Computed values

PBEsol + Landauer transport predicts that Mn at the Σ9 symmetric tilt GB in bcc Mo with boundary plane (221) and tilt axis [1-10] (substitutional at Mo site, 1.12 solute atoms/nm²) (remark: the same calculation in r2SCAN missed its lab check on pure metals' clean boundaries; what a magnetic solute adds depends strongly on the functional; the functionals differ on the solute's moment; may not be converged; its magnetic state is unsure) has a specific resistance of one spin channel alone (spin up) of 1.63 fΩ m² and a specific resistance of one spin channel alone (spin down) of 1.63 fΩ m².
PBEsol + Landauer transport gives substitutional Co on the Al site at the Σ7(321)[-111] symmetric tilt grain boundary in CsCl-type RuAl (number of solute atoms per unit GB area = 3.0 nm⁻²) (remark: the same calculation in r2SCAN missed its lab check on pure metals' clean boundaries; what a magnetic solute adds depends strongly on the functional; may not be converged) a specific resistance of one spin channel alone (spin up) of 2.08 fΩ m² and a specific resistance of one spin channel alone (spin down) of 2.18 fΩ m².